Simulation summary

We ran r²SCAN+rVV10 on Li/Ga co-substituted wurtzite ZnO with cation-site fractions of 4.17% Li and 4.17% Ga (unstressed, disorder represented by a single Zn₄₄Li₂Ga₂O₄₈ quasirandom cell) (remark: not checked against measurements) and found that its lattice parameter a is 3.220 Å and its cell length c is 5.181 Å.
We ran LAK on r²SCAN geometries on 4H-SiC (P63mc) with Al on 0.781% of the Si sites (3.8×10²⁰ cm⁻³) (periodic array of neutral dopants, site beside 4 C (hexagonal), at the undoped r2SCAN lattice, site symmetry 3m, no spin-orbit coupling) (remark: the same calculation in HSE06 missed its lab check; another form is close in energy, and other methods may prefer it) and found that its optical effective mass of the undoped host at the same hole concentration in the rigid-band approximation is 1.17 mₑ and its unscreened Drude plasma frequency of the pure host with equivalent rigid-band hole doping is 0.666 eV.
When SiCl2SiCl3 adsorbed on Si-terminated CoSi2(111) precovered with 2.0 Co(Cp) per nm² (simulation cell of 1.49 nm² in the surface plane) is calculated with rev-vdW-DF2 (remark: this method missed its lab check on clean surfaces), the formation energy w.r.t. HCl(g) + SiH₄(g) + H₂(g) is -5.58 eV.
When (diisopropylamino)silane adsorbed on a full inhibitor layer of aniline (bound by aniline → C6H6N* + ½ H2; 5.4 per nm²) on clean Cu(111) surface (lateral cell area: 1.48 nm²) is calculated with r²SCAN+rVV10 (remark: not checked against measurements), the non-dissociative adsorption energy (negative if bound) is -0.42 eV.
When *H₂O → *OH + *H on the Al/Ni-terminated NiAl(110) facet is calculated with optB88-vdW//rev-vdW-DF2 (remark: the same calculation in rev-vdW-DF2 missed its lab check), the transition-state energy relative to the adsorbed reactant is 0.56 eV and the apparent activation energy relative to the gas-phase reactant is 0.00 eV.
We ran transition-state theory with Eckart tunneling on PBE0-D3(BJ)//ωB97X-D3(BJ) (ωB97X-V for some structures) on the vapor-phase ligand metathesis of MoCl₅ with SiH₂Cl₂ giving MoHCl₄ and SiHCl₃ (remark: not checked against measurements) and found that its log₁₀[k_∞(100 °C)/(cm³ molec⁻¹ s⁻¹)] is -20.7, its log₁₀[k_∞(200 °C)/(cm³ molec⁻¹ s⁻¹)] is -19.6, its log₁₀[k_∞(300 °C)/(cm³ molec⁻¹ s⁻¹)] is -18.9 and its log₁₀[k_∞(400 °C)/(cm³ molec⁻¹ s⁻¹)] is -18.3.
When amorphous HfO₂ with 6.7 OH/nm² after adsorption of 3.3 HCl/nm² (lateral cell area of 1.20 nm²) is calculated with r²SCAN+rVV10 (remark: a rebuilt layer, which a real surface needn't reach; from a provisional projection; one patch of a glass that a learned potential made), the mean H-O ICOHP for added H bonded to 1 O is -8.94 eV and the average covalent bond order ICOBI between H and O for newly added H bonded to 1 O is 0.71.
We ran PBEsol + transition-state theory with r²SCAN vibrations on Hf on Si's site paired with one Si vacancy in HfSi in Pnma (remark: the same calculation in r2SCAN missed its lab check on diffusion in compounds) and found that its log10 of the defect diffusion coefficient along the a axis in cm²/s at 300 °C is -31.7.